DFT results

When La4GaSeS2 [P2/m] is calculated with r2SCAN+rVV10, the plasma frequency is 2.80 eV, the Fermi velocity v_F (rms) is 4.03 ×10⁵ m/s, the ρ·λ is 27.2 ×10⁻¹⁶ Ω m², the smallest principal plasma frequency is 2.48 eV, the highest plasma frequency ω_p in any direction is 3.17 eV and the electrical resistivity times electron mean free path (ρ·λ) for transport along the best axis is 22.2 ×10⁻¹⁶ Ω m².
When Mn₅Nb₄Sc [P4/mmm] is calculated with r2SCAN, the plasma frequency is 3.72 eV, the Fermi velocity v_F (rms) is 3.46 ×10⁵ m/s, the ρ·λ is 14.1 ×10⁻¹⁶ Ω m², the smallest principal plasma frequency is 1.98 eV, the highest plasma frequency ω_p in any direction is 4.33 eV and the electrical resistivity times electron mean free path (ρ·λ) for transport along the best axis is 10.6 ×10⁻¹⁶ Ω m².
When In₃Cu₂La₃ [P6̄2m] is calculated with r2SCAN, the plasma frequency is 3.16 eV, the Fermi velocity v_F (rms) is 4.27 ×10⁵ m/s, the ρ·λ is 21.6 ×10⁻¹⁶ Ω m², the smallest principal plasma frequency is 2.43 eV, the highest plasma frequency ω_p in any direction is 4.27 eV and the electrical resistivity times electron mean free path (ρ·λ) for transport along the best axis is 11.8 ×10⁻¹⁶ Ω m².
We ran r2SCAN+rVV10 on NbHfTe₄ [C2/m] and found that its plasma frequency is 3.13 eV, its Fermi velocity v_F (rms) is 4.59 ×10⁵ m/s, its ρ·λ is 24.6 ×10⁻¹⁶ Ω m², its smallest principal plasma frequency is 1.45 eV, its highest plasma frequency ω_p in any direction is 3.78 eV and its electrical resistivity times electron mean free path (ρ·λ) for transport along the best axis is 17.4 ×10⁻¹⁶ Ω m².
We ran r2SCAN on Sn₂AuNi [P3̄m1] and found that its plasma frequency is 6.37 eV, its Fermi velocity v_F (rms) is 7.72 ×10⁵ m/s, its ρ·λ is 10.7 ×10⁻¹⁶ Ω m², its smallest principal plasma frequency is 4.89 eV, its highest plasma frequency ω_p in any direction is 7.00 eV and its electrical resistivity times electron mean free path (ρ·λ) for transport along the best axis is 9.22 ×10⁻¹⁶ Ω m².
When hexagonal OsB₂ is calculated with r2SCAN, the plasma frequency is 3.83 eV, the Fermi velocity v_F (rms) is 4.01 ×10⁵ m/s, the ρ·λ is 14.8 ×10⁻¹⁶ Ω m², the smallest principal plasma frequency is 3.13 eV, the highest plasma frequency ω_p in any direction is 4.95 eV and the electrical resistivity times electron mean free path (ρ·λ) for transport along the best axis is 9.85 ×10⁻¹⁶ Ω m².
When Al₆FeGe₂ [P6̄2m] is calculated with r2SCAN, the plasma frequency is 4.47 eV, the Fermi velocity v_F (rms) is 8.18 ×10⁵ m/s, the ρ·λ is 21.3 ×10⁻¹⁶ Ω m², the smallest principal plasma frequency is 3.05 eV, the highest plasma frequency ω_p in any direction is 6.42 eV and the electrical resistivity times electron mean free path (ρ·λ) for transport along the best axis is 11.1 ×10⁻¹⁶ Ω m².
When Ni₂Co₇Zr₃ [R3̄m] is calculated with r2SCAN, the plasma frequency is 2.91 eV, the Fermi velocity v_F (rms) is 2.88 ×10⁵ m/s, the ρ·λ is 18.2 ×10⁻¹⁶ Ω m², the smallest principal plasma frequency is 2.82 eV, the highest plasma frequency ω_p in any direction is 2.96 eV and the electrical resistivity times electron mean free path (ρ·λ) for transport along the best axis is 16.6 ×10⁻¹⁶ Ω m².
When Pt₆CrZr [P4/mmm] is calculated with r2SCAN, the plasma frequency is 3.37 eV, the Fermi velocity v_F (rms) is 2.81 ×10⁵ m/s, the ρ·λ is 14.0 ×10⁻¹⁶ Ω m², the smallest principal plasma frequency is 2.23 eV, the highest plasma frequency ω_p in any direction is 3.81 eV and the electrical resistivity times electron mean free path (ρ·λ) for transport along the best axis is 10.9 ×10⁻¹⁶ Ω m².
We ran r2SCAN+rVV10 on CoCaSr [C2/m] and found that its plasma frequency is 1.29 eV, its Fermi velocity v_F (rms) is 2.08 ×10⁵ m/s, its ρ·λ is 67.5 ×10⁻¹⁶ Ω m², its smallest principal plasma frequency is 1.13 eV, its highest plasma frequency ω_p in any direction is 1.52 eV and its electrical resistivity times electron mean free path (ρ·λ) for transport along the best axis is 52.5 ×10⁻¹⁶ Ω m².
We ran r2SCAN+rVV10 on InSr₂TeS₅ [Cmc2₁] and found that its plasma frequency is 2.07 eV, its Fermi velocity v_F (rms) is 8.92 ×10⁵ m/s, its ρ·λ is 102 ×10⁻¹⁶ Ω m², its smallest principal plasma frequency is 0.07 eV, its highest plasma frequency ω_p in any direction is 3.58 eV and its electrical resistivity times electron mean free path (ρ·λ) for transport along the best axis is 34.2 ×10⁻¹⁶ Ω m².
We ran r2SCAN+U on IrPtCoO₆ [P3̄1c] and found that its plasma frequency is 0.68 eV, its Fermi velocity v_F (rms) is 1.30 ×10⁵ m/s, its ρ·λ is 146 ×10⁻¹⁶ Ω m², its smallest principal plasma frequency is 0.54 eV, its highest plasma frequency ω_p in any direction is 0.75 eV and its electrical resistivity times electron mean free path (ρ·λ) for transport along the best axis is 126 ×10⁻¹⁶ Ω m².
When VCrFe6 [Pm-3] is calculated with r2SCAN, the plasma frequency is 3.79 eV, the Fermi velocity v_F (rms) is 3.42 ×10⁵ m/s, the ρ·λ is 12.6 ×10⁻¹⁶ Ω m² and the transport spin polarization is 33 %.
When BaSn3 [P63/mmc] is calculated with r2SCAN, the plasma frequency is 5.02 eV, the Fermi velocity v_F (rms) is 8.59 ×10⁵ m/s, the ρ·λ is 18.7 ×10⁻¹⁶ Ω m², the smallest principal plasma frequency is 2.56 eV, the highest plasma frequency ω_p in any direction is 7.91 eV and the electrical resistivity times electron mean free path (ρ·λ) for transport along the best axis is 8.19 ×10⁻¹⁶ Ω m².
When InZn₂Ca₂ [Immm] is calculated with r2SCAN, the plasma frequency is 4.54 eV, the Fermi velocity v_F (rms) is 6.56 ×10⁵ m/s, the ρ·λ is 16.6 ×10⁻¹⁶ Ω m², the smallest principal plasma frequency is 4.29 eV, the highest plasma frequency ω_p in any direction is 4.71 eV and the electrical resistivity times electron mean free path (ρ·λ) for transport along the best axis is 16.0 ×10⁻¹⁶ Ω m².
When AgSe₃ [I4/mmm] is calculated with r2SCAN, the plasma frequency is 7.69 eV, the Fermi velocity v_F (rms) is 9.42 ×10⁵ m/s, the ρ·λ is 8.83 ×10⁻¹⁶ Ω m², the smallest principal plasma frequency is 7.49 eV, the highest plasma frequency ω_p in any direction is 7.78 eV and the electrical resistivity times electron mean free path (ρ·λ) for transport along the best axis is 8.75 ×10⁻¹⁶ Ω m².
When Ga₃RuY₁₀ [P6₃/mmc] is calculated with r2SCAN, the plasma frequency is 1.41 eV, the Fermi velocity v_F (rms) is 1.50 ×10⁵ m/s, the ρ·λ is 41.1 ×10⁻¹⁶ Ω m², the smallest principal plasma frequency is 1.29 eV, the highest plasma frequency ω_p in any direction is 1.47 eV and the electrical resistivity times electron mean free path (ρ·λ) for transport along the best axis is 38.5 ×10⁻¹⁶ Ω m².
We ran r2SCAN on hexagonal ZrO and found that its plasma frequency is 0.80 eV, its Fermi velocity v_F (rms) is 3.44 ×10⁵ m/s, its ρ·λ is 326 ×10⁻¹⁶ Ω m², its smallest principal plasma frequency is 0.68 eV, its highest plasma frequency ω_p in any direction is 0.86 eV and its electrical resistivity times electron mean free path (ρ·λ) for transport along the best axis is 286 ×10⁻¹⁶ Ω m².
We ran r2SCAN+rVV10 on NiRhSb6 [C2/m] and found that its plasma frequency is 2.33 eV, its Fermi velocity v_F (rms) is 3.71 ×10⁵ m/s, its ρ·λ is 35.3 ×10⁻¹⁶ Ω m², its smallest principal plasma frequency is 2.09 eV, its highest plasma frequency ω_p in any direction is 2.52 eV and its electrical resistivity times electron mean free path (ρ·λ) for transport along the best axis is 31.6 ×10⁻¹⁶ Ω m².
When CrMg₂H₆ [Fm3̄m] is calculated with r2SCAN, the plasma frequency is 3.30 eV, the Fermi velocity v_F (rms) is 4.28 ×10⁵ m/s, the ρ·λ is 21.1 ×10⁻¹⁶ Ω m² and the transport spin polarization is -100 %.
When IrNi₂Nb [P4/mmm] is calculated with r2SCAN, the plasma frequency is 3.00 eV, the Fermi velocity v_F (rms) is 3.76 ×10⁵ m/s, the ρ·λ is 25.5 ×10⁻¹⁶ Ω m², the smallest principal plasma frequency is 3.00 eV, the highest plasma frequency ω_p in any direction is 3.01 eV and the electrical resistivity times electron mean free path (ρ·λ) for transport along the best axis is 24.3 ×10⁻¹⁶ Ω m².
We ran r2SCAN on RhNi₃Mg₂ [R3̄m] and found that its plasma frequency is 4.32 eV, its Fermi velocity v_F (rms) is 3.45 ×10⁵ m/s, its ρ·λ is 9.95 ×10⁻¹⁶ Ω m², its smallest principal plasma frequency is 4.12 eV, its highest plasma frequency ω_p in any direction is 4.70 eV and its electrical resistivity times electron mean free path (ρ·λ) for transport along the best axis is 8.79 ×10⁻¹⁶ Ω m².
We ran r2SCAN on Al₆Ru₅Mn [Immm] and found that its plasma frequency is 3.21 eV, its Fermi velocity v_F (rms) is 4.38 ×10⁵ m/s, its ρ·λ is 22.3 ×10⁻¹⁶ Ω m², its smallest principal plasma frequency is 3.06 eV, its highest plasma frequency ω_p in any direction is 3.33 eV and its electrical resistivity times electron mean free path (ρ·λ) for transport along the best axis is 20.5 ×10⁻¹⁶ Ω m².
We ran r2SCAN on Ir₂RhSi₂ [P3̄m1] and found that its plasma frequency is 6.21 eV, its Fermi velocity v_F (rms) is 10.2 ×10⁵ m/s, its ρ·λ is 13.4 ×10⁻¹⁶ Ω m², its smallest principal plasma frequency is 5.50 eV, its highest plasma frequency ω_p in any direction is 6.53 eV and its electrical resistivity times electron mean free path (ρ·λ) for transport along the best axis is 12.0 ×10⁻¹⁶ Ω m².